Ce-doped antipolar orthorhombic Pbca HfO₂ with 6.25% of the cation sites occupied by Ce, coherent with the (111) plane of the polar phase at 0% biaxial strain, in its own most stable orientation, one SQS supercell (Hf₃₀Ce₂O₆₄) by r2SCAN+rVV10 => Q_Bader(Ce), mean 2.41 e, Q_Bader(Hf), mean 2.73 e, Q_Bader(O), mean -1.36 e
Ce-substituted Hf₀.₅Zr₀.₅O₂ (monoclinic, P21/c) with a Ce cation fraction of 6.25%, coherent with the (001) plane of the polar phase at 0% biaxial strain, in its own most stable orientation, one SQS supercell (Hf₁₅Zr₁₅Ce₂O₆₄) by r2SCAN+rVV10 => Q_Bader(Ce), mean 2.41 e, Q_Bader(Hf), mean 2.72 e, Q_Bader(Zr), mean 2.68 e, Q_Bader(O), mean -1.34 e
polar orthorhombic ZrO₂ (space group 29) with a cation-site Ce fraction of 6.25%, (111)-oriented film at -2% biaxial strain, single Zr₃₀Ce₂O₆₄ special quasirandom structure by r2SCAN+rVV10 => Q_Bader(Ce), mean 2.41 e, Q_Bader(Zr), mean 2.69 e, Q_Bader(O), mean -1.33 e